Simulation summary

DFT-r2SCAN run on RuGa2 (Fddd), -2% biaxial strain in the (100) plane finished: longest distance from Ru to its first shell of neighbours = 2.757 Å, strain normal to the (100) plane = 1.392 %
DFT-r2SCAN run on RuAsP (Pmn21), +2% isotropic strain within the (001) plane finished: longest distance from Ru to its first shell of neighbours = 2.535 Å, strain normal to the (001) plane = -0.652 %
DFT-r2SCAN run on NbRuIrCo (Pmmm), at p = 1.5 GPa finished: longest distance from Ru to its first shell of neighbours = 2.699 Å, change in volume = -0.504 %
DFT-r2SCAN run on Mo2WRu3Ni6 (C2/m), -1.2% isotropic strain within the (001) plane finished: longest distance from Ru to its first shell of neighbours = 2.624 Å, strain normal to the (001) plane = 0.822 %
DFT-r2SCAN run on TiSi2-type RuAl2, -2% isotropic strain within the (001) plane finished: longest distance from Ru to its first shell of neighbours = 2.661 Å, strain normal to the (001) plane = 0.988 %
DFT-r2SCAN run on RuPtO4 (Cmmm), +1.2% biaxial strain in the (001) plane finished: longest distance from Ru to its first shell of neighbours = 1.982 Å, strain normal to the (001) plane = -0.816 %
DFT-r2SCAN run on Sr2Ru2NiIrAs4 (C222), -3.6% biaxial strain in the (010) plane finished: longest distance from Ru to its first shell of neighbours = 2.398 Å, strain normal to the (010) plane = 4.727 %
DFT-r2SCAN run on Sr2Ni2Ru2Si3Ge (C2), -0.75% isotropic strain within the (001) plane finished: longest distance from Ru to its first shell of neighbours = 2.414 Å, strain normal to the (001) plane = 0.322 %